crystal  system  theory  remark  H − H(separated reactants) at 298 K [kJ mol⁻¹]
encounter complex of the gas-phase oxidative addition Rh(Me-amd)(CO)<sub>2</sub> + HI -> RhH(Me-amd)I(CO)<sub>2</sub>  singlet; Me-amd: N,N'-dimethylacetamidinate  PBE0-D3(BJ)//ωB97X-D3(BJ)  not checked against measurements  -44.9